Computed values

* gas-phase reaction IrCl3 + SiH4 → IrHCl2 + SiH3Cl: PBE0-D3(BJ) (remark: not checked against measurements) ΔrH(298 K) -98.2 kJ/mol, entropy of reaction, ΔS_rxn (T = 298 K, P = 1 bar) 12 J/(mol K)
* gas-phase abstraction Ru(dmbd)(CO)3 + H → Ru(CH3C(CH2)C(CH2)CH2)(CO)3 + H2, dmbd: 2,3-dimethylbutadiene: PW6B95-D3(BJ)//ωB97X-D3(BJ) (remark: the same calculation in ωB97M-V missed its lab check on transition metals' reaction enthalpies) reaction enthalpy ΔH_r (298 K) -48.6 kJ/mol
* the gas-phase reaction MoCl5 + Si(OH)(OSiH3)3 → Mo(OSi(OSiH3)3)Cl4 + HCl, second reactant: a molecular model of a lone silanol; surface modeled: silica: PW6B95-D3(BJ)//ωB97X-D3(BJ) (remark: not checked against measurements) reaction enthalpy ΔH_r (298 K) -51.0 kJ/mol
* gas-phase reaction Hf(CH3)2Cp2 → Hf(cyclo[CCHCHCHCH])(CH3)Cp + CH4: ωB97M(2)//PBE0-D3(BJ) (remark: not checked against measurements) heat of reaction, ΔH, at 298 K 222.1 kJ/mol